First-principles data

We ran PBE+U on monoclinic Na<sub>2</sub>MnO<sub>3</sub> (space group C2/m) and found that its net magnetization is 0.50 μB per atom.

When orthorhombic Ga<sub>3</sub>PAs<sub>2</sub> (space group Pmm2) (+3% (100) biaxial strain, out-of-plane dimension fixed) is calculated with DFT (PBEsol), the elastic strain energy is 19.49 meV/atom and the ⟨σ<sub>∥</sub>⟩ (tension positive) is 4.729 GPa.

We ran r2SCAN meta-GGA on HfV4C3 (space group P63/mmc) (-2% uniaxial strain along [0001]) and found that its lattice parameter along the a axis is 2.957 Å, its length of lattice vector c is 23.38 Å, its D<sub>calc</sub> is 7.850 g/cm³, its average nearest-neighbour interatomic distance is 2.147 Å, its minimum first-shell distance around C is 1.998 Å and its distance from carbon to the furthest atom in its first coordination sphere is 2.096 Å.

When orthorhombic NbIr (space group Pmma) is calculated with DFT (PBE), the ΔE<sub>f</sub> is -0.47 eV/atom.

We ran DFT-LDA on a 2D slab of PdTaNbSe<sub>6</sub> and found that its average DOS within approximately ±0.2 eV of the Fermi level is 0.193 states/eV per atom.

When tetragonal bismuth oxide bromide (space group P4/nmm) is calculated with PBE+D3(BJ), the lattice parameter along the a axis is 3.936 Å, the length of lattice vector c is 8.112 Å, the D<sub>calc</sub> is 8.056 g/cm³, the average nearest-neighbour interatomic distance is 2.620 Å, the minimum first-shell distance around Br is 3.183 Å and the distance from bromine to the furthest atom in its first coordination sphere is 4.072 Å. Experimentally, BiOBr (P4/nmm) has a = 3.93 Å (tP6) and a density of 8.08 g/cm³ (tetragonal, 298 K).

When Ba3Bi2O6 (space group I4/mmm) (on the lattice of Ba3In2O6) is calculated with DFT (PBEsol) (remark: doubtful), the computed E<sub>gap</sub> is 0.67 eV.

When SnGe5Se6 (space group Pm) is calculated with HSE06@PBE (remark: doubtful: the step to a band edge, which was taken from another method's bands, may not hold here), the computed lowest direct bandgap is 0.423 eV.

When a sheet of SnBi2Se2Te2 is calculated with r2SCAN meta-GGA (remark: doubtful), the EA is 4.44 eV.

We ran MACE-MPA-0 (machine-learned potential) on rhombohedral ordered Ta<sub>0.5</sub>Nb<sub>0.5</sub>MnRu<sub>2</sub> (space group R-3m) ((0001) in-plane biaxial strain of -2%) and found that its elastic strain energy is 17.08 meV/atom and its ⟨σ<sub>∥</sub>⟩ (tension positive) is -9.429 GPa.

When monoclinic ordered SnSe<sub>1.25</sub>S<sub>0.75</sub> (space group Cm) ((010) in-plane biaxial strain of -1%) is calculated with DFT (PBEsol) (remark: doubtful: the gap is so narrow that the bands may be inverted), the reciprocal of the direction-averaged inverse hole effective mass is 0.616 m₀.

When triclinic SnGeSb<sub>2</sub>Te<sub>5</sub> (space group P1) (P1-type order, 44% pairs of dissimilar atoms) is calculated with r2SCAN meta-GGA (remark: doubtful: it includes the strain energy of another functional's geometry), the ΔE relative to the Cm configuration is 0.220 meV/atom.

When monoclinic Zr<sub>2</sub>Mo<sub>5</sub>CrN<sub>8</sub> (space group P2/m) (at 6 GPa) is calculated with DFT (PBEsol), the volume is 9.9 Å³/atom.

We ran RPBE on K2TaNbO6 (space group P4/mmm) and found that its volume is 13.3 Å³/atom.

When hexagonal yttrium scandate (space group P6<sub>3</sub>/mmc) is calculated with SevenNet-0 (machine-learned potential), the volume is 13.9 Å³/atom.

We ran PBE0@PBE on orthorhombic HfZr<sub>2</sub>GeO<sub>8</sub> (space group Amm2) (at 1.5 GPa) and found that its computed E<sub>gap</sub> is 5.00 eV.

When CaRuO3 (space group I4/mcm) is calculated with SevenNet-l3i5 (machine-learned potential), the ΔE<sub>f</sub> is -1.76 eV/atom.

When PbSi2CGe2 (space group Cm) is calculated with PET-OMAD-S (machine-learned potential), the ΔE<sub>f</sub> is 0.31 eV/atom.

We ran DFT (PBE) on CuPt-type GaAs<sub>0.5</sub>Sb<sub>0.5</sub> (remark: doubtful) and found that its average DOS within approximately ±0.2 eV of the Fermi level is 0.031 states/eV per atom.

When tetragonal ordered ZnSe<sub>0.2</sub>Te<sub>0.8</sub> (space group I-4) is calculated with DFT (PBE), the computed lowest direct bandgap is 1.037 eV.

We ran MACE-MPA-0 (machine-learned potential) on tetragonal ordered Sr<sub>0.5</sub>Ca<sub>0.5</sub>CdO<sub>2</sub> (space group P4/mmm) and found that its volume is 15.4 Å³/atom.

We ran DFT (PBE) on Nb6AsP5 (space group Cm) (+1% uniaxial strain along [001]) and found that its lattice parameter along the a axis is 11.95 Å, its length of lattice vector b is 3.357 Å, its length of lattice vector c is 10.18 Å, its D<sub>calc</sub> is 6.681 g/cm³, its average nearest-neighbour interatomic distance is 2.545 Å and its minimum first-shell distance around As is 2.602 Å.

When tetragonal CsLaBi<sub>2</sub>O<sub>7</sub> (space group P4/mmm) (cell parameters taken from CsLaNb<sub>2</sub>O<sub>7</sub>) is calculated with r2SCAN meta-GGA, the average nearest-neighbour interatomic distance is 2.192 Å and the mean Bi-site bond distance (CN = 5) is 2.042 Å.

We ran PBE+D3(BJ) on rhombohedral AsSbSe<sub>2</sub>Te (space group R3m) (remark: without LO-TO splitting) and found that its maximum zone-center phonon frequency (no LO-TO splitting) is 209 1/cm.